Task: estimate the DFT-r2SCAN result for an O atom (bonded to 1 In and 2 Ga; 2.71 Å from the defect) at interstitial H (charge -1; as a hydroxyl; nearest metals Zn at 2.3 Å, Ga at 2.3 Å, In at 2.6 Å, In at 2.8 Å and In at 2.8 Å) in a-InGaZnO<sub>4</sub> at a low density of 4.75 g/cm³ (remark: such values missed their lab check; a learned potential made the glass; it may ionize in a larger cell; metals trap two of the electrons, and in HSE06 such forms are almost never as stable as charge +1; includes a lasting rearrangement of the glass).
Answer: ¹⁷O C_Q 5.43 MHz and asymmetry parameter of the nuclear quadrupole interaction 0.48